Task: estimate the r2SCAN+D3(BJ)-ATM result for the (110) surface of Ti8C3N2 (space group C2/m) (10.2 Å film).
Answer: density of states within about 0.2 eV of the Fermi level 0.761 states/eV per atom

Task: estimate the HSE06 hybrid DFT result for Ba2Pt6SiAs (space group R-3m).
Answer: density of states within about 0.2 eV of the Fermi level 0.335 states/eV per atom

Q: What does r2SCAN meta-GGA give for intermetallic Ti2ZnAl (space group P4/mmm)?
A: The density of states within about 0.2 eV of the Fermi level is 0.896 states/eV per atom and the mean Fermi velocity is 2.885 10⁵ m/s.

Task: estimate the DFT (PBEsol) result for NiAl2 (space group C2/m).
Answer: density of states within about 0.2 eV of the Fermi level 0.418 states/eV per atom

Task: estimate the DFT (PBEsol) result for a film with its surfaces parallel to the (010) planes of intermetallic ScZrZn3 (thickness ≈ 13 Å, indices referred to the ordered cell, Mg substituted for the outermost Sc).
Answer: density of states within about 0.2 eV of the Fermi level 0.621 states/eV per atom

Q: What does r2SCAN+rVV10 give for a (1 0 0) slab of intermetallic CaRhGa3 (space group I4mm) (12.6 Å slab) (remark: doubtful: the cell's symmetry or starting geometry may have kept it from a lower structure)?
A: The density of states within about 0.2 eV of the Fermi level is 0.513 states/eV per atom.

Q: What does optPBE-vdW give for a (11-20) slab of intermetallic Ba2PtNi (space group R3m) (8.6 Å slab)?
A: The density of states within about 0.2 eV of the Fermi level is 0.963 states/eV per atom, the spin polarisation near the Fermi level is -3.21 % and the largest spin moment on one atom is 0.063 μB.

Q: What does r2SCAN meta-GGA give for a (1 0 0) slab of intermetallic TaVMo (space group P4/nmm) (6.2 Å slab)?
A: The density of states within about 0.2 eV of the Fermi level is 0.885 states/eV per atom.

Task: estimate the DFT (PBEsol) result for the (010) surface of Cd4S3Se (space group C2/m) (9.6 Å film).
Answer: density of states within about 0.2 eV of the Fermi level 0.187 states/eV per atom

Task: estimate the DFT-LDA result for a (0 0 1) slab of intermetallic NiTi (space group P2_1/m) (9.3 Å slab).
Answer: density of states within about 0.2 eV of the Fermi level 0.884 states/eV per atom

Q: What does optB88-vdW give for a (1 1 0) slab of intermetallic IrRhZnAl (space group F-43m) (6.3 Å slab) (remark: doubtful)?
A: The density of states within about 0.2 eV of the Fermi level is 0.595 states/eV per atom.

Q: What does DFT (PBEsol) give for a (11-20) slab of intermetallic BaAgBi (space group P-6m2) (9.7 Å slab)?
A: The density of states within about 0.2 eV of the Fermi level is 0.139 states/eV per atom.

Q: What does r2SCAN meta-GGA give for a (11-20) slab of calcium lanthanum palladium arsenide (CaLaPd2As2) (space group P-3m1) (6.4 Å slab)?
A: The density of states within about 0.2 eV of the Fermi level is 0.765 states/eV per atom.

Task: estimate the DFT (PBEsol) result for the (100) surface of NdRh2Ge2 (space group I4/mmm) (8.2 Å film) (remark: doubtful).
Answer: density of states within about 0.2 eV of the Fermi level 1.412 states/eV per atom and spin polarisation near the Fermi level 65.47 %

Task: estimate the HSE06 hybrid DFT result for a (0 1 0) slab of intermetallic NiAu5Cu6 (space group Cmmm) (5.8 Å slab) (remark: doubtful).
Answer: density of states within about 0.2 eV of the Fermi level 0.275 states/eV per atom

Task: estimate the r2SCAN meta-GGA result for a (0 0 1) slab of barium gallium silicide (Ba3Ga2Si4) (space group C2/m) (8.8 Å slab).
Answer: density of states within about 0.2 eV of the Fermi level 0.254 states/eV per atom

Task: estimate the DFT-LDA result for intermetallic TiNiAl2 (space group P4/mmm).
Answer: density of states within about 0.2 eV of the Fermi level 0.516 states/eV per atom and mean Fermi velocity 3.781 10⁵ m/s

Q: What does HSE06 hybrid DFT give for a (1 1 0) slab of ordered W0.5Mo0.5Pd2 (space group P4/mmm) (7.7 Å slab)?
A: The density of states within about 0.2 eV of the Fermi level is 0.510 states/eV per atom.

Task: estimate the DFT (PBEsol) result for the (10-10) surface of CaY2Ag6 (space group P6/mmm) (7.0 Å film).
Answer: density of states within about 0.2 eV of the Fermi level 0.584 states/eV per atom

Task: estimate the r2SCAN meta-GGA result for a film with its surfaces parallel to the (11-20) planes of intermetallic Ni2Ga2Al (thickness ≈ 8 Å, indices referred to the ordered cell, Si substituted for the outermost Al).
Answer: density of states within about 0.2 eV of the Fermi level 0.403 states/eV per atom

Q: What does DFT-LDA give for a (1 1 0) slab of intermetallic TiV2Cr (space group P4/mmm) (8.3 Å slab)?
A: The density of states within about 0.2 eV of the Fermi level is 1.141 states/eV per atom.

Task: estimate the r2SCAN meta-GGA result for a film with its surfaces parallel to the (100) planes of YMnSiN (thickness ≈ 7 Å, indices referred to the ordered cell, Ni substituted for the outermost Mn).
Answer: density of states within about 0.2 eV of the Fermi level 0.316 states/eV per atom, spin polarisation near the Fermi level -23.45 % and largest spin moment on one atom 2.208 μB

Q: What does r2SCAN meta-GGA give for a film with its surfaces parallel to the (10-10) planes of intermetallic Mg3Y3Zn2Al (thickness ≈ 13 Å, indices referred to the ordered cell, La substituted for the outermost Y)?
A: The density of states within about 0.2 eV of the Fermi level is 0.538 states/eV per atom.

Task: estimate the DFT-LDA result for a (0 1 0) slab of intermetallic Au3Sn2 (space group Fdd2) (7.0 Å slab) (remark: doubtful).
Answer: density of states within about 0.2 eV of the Fermi level 0.444 states/eV per atom